DFT results

Formula, Space group, System, Functional, Remark, Result
Ir(111) slab with a p(2×2) array of O adatoms in threefold fcc positions (¼ monolayer), -, "C atom (bonded to 3 F and C) of intact adsorbed CF3COOH, coverage 0.98 × 10¹⁴ cm⁻²", r2SCAN ΔSCF on r2SCAN+rVV10 geometries, "its lab check passed, but had no case like this; at best metastable, as a reacted form is lower; a bond of the surface opens", "C 1s binding energy (referenced to the Fermi level, calibrated to one measured line) 291.06 eV"
clean Ru(0001) surface, -, "reaction RuCpEt(CO)2 → Ru(C5H5)Et(CO)* + CO* (RuCpEt(CO)2 = dicarbonyl(cyclopentadienyl)(ethyl)ruthenium) at a full inhibitor layer of acetylacetone (enol) (bound by Hacac → C5H7O2* + ½ H2; 2.5 per nm²), supercell area 1.57 nm², p_gas = 10 Pa", transition-state theory on rev-vdW-DF2//r2SCAN+rVV10, "not checked against measurements; from a constrained structure, not a true saddle; the inhibitors move aside, over an unknown barrier; the product can fall back, so it assumes a further step that takes 1 s; with estimated vibrations", "log₁₀ of the net reaction rate per surface site (s⁻¹) at 150 °C, side reactions ignored -15.5; log₁₀ of the net reaction rate per surface site (s⁻¹) at 250 °C, side reactions ignored -15.3; log₁₀ of the net reaction rate per surface site (s⁻¹) at 350 °C, side reactions ignored -15.2"
wurtzite GaN with Y on 50% of the cation sites, -, "stress-free, one quasi-random Ga24Y24N48 cell", r2SCAN+rVV10, not checked against measurements, square of the thickness-mode electromechanical coupling factor k_t 20.2 %
bare RuAl(110), -, "surface Ru atom (bonded to 6 Al and 4 Ru, and to C of the adsorbate; 0.1 Å above the adsorbate-free surface's top heavy atom; one of 2 alike) beside reacted Cr(CO)6 (split into C5CrO5 (on Al and Ru) and CO (on Al and Ru)), coverage 1.00 per nm²", RPBE ΔSCF on r2SCAN+rVV10 geometries, "its lab check passed, but had no case like this; its calibration, in a metal, may not carry over; other products may be lower", "Ru 3d5/2 binding energy (referenced to the Fermi level, calibrated to one measured line) 278.74 eV"
amorphous SiO2 with 4.1 Si-CH3 per nm², -, "recoil ejection of Si(CH3)2 from the surface, Si(CH3)2 with 2 Si-O bonds to the surface given a translational kick straight out along the normal, its Si starting 2.64 Å under the highest atom, in a 1.45 nm² cell at 0 K", HSE06 on r2SCAN geometries, not checked against measurements; a learned potential made the glass, unrelaxed removal energy of neutral Si(CH3)2 (all atoms fixed) 10.67 eV
GeHfOs, "P-62m, No. 189", r2SCAN lattice parameters and atomic positions, HSE06 + Boltzmann transport with a constant mean free path, the same calculation in r2SCAN missed its lab check; a component's sign depends on the scattering that is assumed; so anisotropic that a polycrystal's value can lie far from the mean, "ordinary R_H at 295 K (H ∥ a, low-field limit, negative if electron-like) -1.54 ×10⁻¹⁰ m³/C; ordinary weak-field Hall coefficient at 295 K with the field along the c axis (negative for electron-like carriers) -26.5 ×10⁻¹⁰ m³/C; direction-averaged ordinary low-field Hall coefficient R_H at 295 K (negative for electrons) -9.86 ×10⁻¹⁰ m³/C"
SiI2CH3 adsorbed on Si-terminated PtSi(011) (axes b < a < c), -, -, RPBE//rev-vdW-DF2, the same calculation in rev-vdW-DF2 missed its lab check, "reaction energy of formation from gaseous CH4, SiH4, HI and H2 -1.56 eV"
gaseous SeBr(NH2), -, name: amidobromoselenium, ωB97X-D3(BJ), -, Se-Br internuclear distance 2.337 Å; Se-N internuclear distance 1.791 Å; Br–Se–N angle 104 degrees
GaIrLi2, "F-43m, No. 216", r2SCAN lattice parameters and atomic positions, r2SCAN + SOC, -, G/A (ballistic) across (001) 0.725 ×10¹⁵ S/m²; G/A (ballistic) across (110) 0.704 ×10¹⁵ S/m²; G/A (ballistic) across (111) 0.696 ×10¹⁵ S/m²
OH-terminated 4H-SiC(0001) (one OH per surface Si atom), -, "surface O atom (bonded to Si, and to Mo of the adsorbate; level with the adsorbate-free surface's top heavy atom) beside the adsorbed product of the step O-H* + MoO2Cl2 → O-MoO2Cl* + HCl, coverage 1.02 × 10¹⁴ cm⁻²", HSE06 ΔSCF on r2SCAN+rVV10 geometries, "its lab check passed, but had no case like this; an idealized termination; the product may have lower forms", "O 1s core ionization energy (relative to the vacuum level of the surface with no adsorbate, calibrated using one experimental peak) 535.57 eV"
Ti(CH3CH(CH2)CH3)Cl3 adsorbed on the Al-terminated Al3Ti(110) surface, -, -, RPBE//rev-vdW-DF2, the same calculation in rev-vdW-DF2 missed its lab check, "ΔE_form (ref. Ti(s), CH4(g), HCl(g), H2(g)) -0.99 eV"
electron-induced dipolar dissociation of gaseous WOCl into Cl⁻ and WO⁺, -, -, CCSD(T)//ωB97X-D3(BJ), not checked against measurements; some of this molecule's thresholds have a large triples correction, thermochemical onset at 0 K 8.80 eV
one Ga atom on defect-free freestanding single-layer 1H-MoTe2, -, -, r2SCAN+rVV10, this method missed its lab check, "maximum binding energy over all sites, relative to the free atom (positive = bound) 1.39 eV; saddle-point energy for passing through, measured from the free-atom limit 0.70 eV; energy at the most stable site relative to bulk Ga 1.65 eV; energy relative to bulk Ga at the transition state for passing through 3.73 eV"
gas-phase reaction GeMe4 + NH3 → GeMe3(NH2) + CH4, -, -, r2SCAN-D4//PBE0-D3(BJ), not checked against measurements, enthalpy of reaction at 298 K -25.7 kJ/mol
zinc-blende CdS, "F-43m, No. 216", interstitial hydrogen atom, r2SCAN with HSE06 band edges, a charge may not be stable, (1−/1+) thermodynamic transition level above the valence band edge 2.04 eV; (1−/1+) thermodynamic transition level below the conduction band edge 0.06 eV
Ru2Al3, I4/mmm, "antisite disorder, long-range order parameter 0.75, where 1 is ordered and 0 random", r2SCAN on PBEsol geometries, "run without spin, though such a defect may be magnetic", N(E_F) 0.40 states/(eV atom); E − E_perfect per atom 0.195 eV atom⁻¹